With r2SCAN, we obtain for Ga₄Y₅ (C2/m, No. 12) a theoretical energy band gap of 0.00 eV.